tetragonal Pd21Mn11 [P4/mmm]
functional: r²SCAN
shear modulus: 60 GPa
modulus of elasticity: 158 GPa

orthorhombic MnBa2Te3 [Pnma]
functional: r²SCAN+rVV10
calculated density: 5.41 g/cm³
formation energy ΔEcp relative to the most competing phases: -18 meV atom⁻¹
E_coh per atom: 4.17 eV/atom